- Ir2RhPt (space group I-4m2, #119): WC N(E) within ~0.2 eV of EF 1.077 states/eV per atom, mean Fermi velocity ⟨vF⟩ 4.651 10⁵ m/s
- Pd2AgAs (space group Fm-3m, #225): HISS N(E) within ~0.2 eV of EF 0.285 states/eV per atom, mean Fermi velocity ⟨vF⟩ 9.484 10⁵ m/s
- CaAu2GeS2Se2 (space group C2): LDA calculated band gap 1.10 eV
- Ta3NbRh4In2 (space group Amm2), -0.8% biaxial strain in the (010) plane: HSE06 calculated band gap 0.00 eV